Simulation summary

[PET-OMat-S (machine-learned potential)] Pt₃Si (space group C2/m), -3% biaxial strain in the (100) plane: energy relative to the unstrained structure = 20.95 meV per atom, average in-plane stress (tensile positive) = -6.818 GPa
[rev-vdW-DF2] Po3AsP (space group P2/c), +1.5% biaxial strain in the (100) plane: energy relative to the unstrained structure = 2.789 meV per atom, average in-plane stress (tensile positive) = 0.936 GPa
[EAM (force field)] FeCo3Au3 (space group Cm), +1.5% uniaxial strain along [100]: energy relative to the unstrained structure = 0.367 meV per atom, uniaxial stress (+ tensile, − compressive) = 0.613 GPa
[SevenNet-l3i5 (machine-learned potential)] AlCTi₂ MAX phase, -1% uniaxial strain along [0001]: energy relative to the unstrained structure = 0.944 meV per atom, uniaxial stress (+ tensile, − compressive) = -2.194 GPa
[rev-vdW-DF2] Hf₂SSe₅Sn (space group P3m1), -1% biaxial strain in the (0001) plane: energy relative to the unstrained structure = 2.279 meV per atom, average in-plane stress (tensile positive) = -1.429 GPa
[DFT (r2SCAN)] Cu₄Hg₅Mn (space group P4/mmm), +2.4% biaxial strain in the (001) plane (remark: doubtful): energy relative to the unstrained structure = 3.259 meV per atom
[MACE-MPA-0 (machine-learned potential)] SiGe7 (space group P-4m2), -3% uniaxial strain along [001]: energy relative to the unstrained structure = 5.083 meV per atom, uniaxial stress (+ tensile, − compressive) = -2.271 GPa
[optPBE-vdW] MoPt₂Se₅Te (space group Cm), -0.75% uniaxial strain along [010]: energy relative to the unstrained structure = 0.426 meV per atom, uniaxial stress (+ tensile, − compressive) = -0.708 GPa
[PET-MAD-S 1.6 (machine-learned potential)] CoIn₃ (space group P4₂/mnm), +1.6% biaxial strain in the (100) plane, other dimensions held: energy relative to the unstrained structure = 5.353 meV per atom, average in-plane stress (tensile positive) = 2.510 GPa
[GFN1-xTB (tight binding)] CSi₅ (space group C222), +4.5% biaxial strain in the (010) plane: energy relative to the unstrained structure = 34.59 meV per atom, average in-plane stress (tensile positive) = 6.618 GPa
[DFT-PBEsol] silica (space group P2₁/c), -1% biaxial strain in the (001) plane: energy relative to the unstrained structure = 0.475 meV per atom, average in-plane stress (tensile positive) = -0.551 GPa
[PET-OMat-S (machine-learned potential)] Ge₂NiSr (space group Cmcm), -1.2% biaxial strain in the (010) plane: energy relative to the unstrained structure = 2.042 meV per atom, average in-plane stress (tensile positive) = -1.337 GPa